Computed values

RPBE predicts that Cl substituting for Si at the coincidence interface of B20 CoSi(001) with TiN(001) (areal solute density 1/0.77 nm⁻², commensurate 4:9 surface cells, θ = 0°, ε(TiN) = -2.4%, -2.4%) (remark: not checked against measurements; an idealized interface, with no sites tried inside the TiN; the interface was relaxed in a higher electronic state) has an E_seg,min (from a substitutional site in bulk CoSi, negative if bound) of -2.89 eV.